Simulation summary

Task: estimate the WC result for LaPd₄Sn₂ (I4/mcm) (remark: doubtful: it includes the strain energy of another functional's geometry).
Answer: E_f -0.73 eV per atom

Q: What does r²SCAN+SOC give for Y₂Hf₂N₃ (C2/m) (remark: doubtful: it includes the strain energy of another functional's geometry)?
A: The E_f is -1.68 eV per atom.

Q: What does PET-MAD-S 1.6 (machine-learned potential) give for TaSn₃S₂Se₆ (P2/m) (remark: doubtful: it includes the strain energy of another functional's geometry)?
A: The E_f is -0.54 eV per atom.

Q: What does HSE06 give for Na₄Al₂Sc₂Te₃Se₅ (Cm)?
A: The E_f is -1.27 eV per atom.